Simulation summary

F₆Fr₂Ir [I4/mmm, tetragonal] / DFT-r2SCAN / Ir magnetic moment: 0.51 μB
BCoH₂NaO₉P₂ [P2₁/c, monoclinic] / r2SCAN+U / Co magnetic moment: 2.62 μB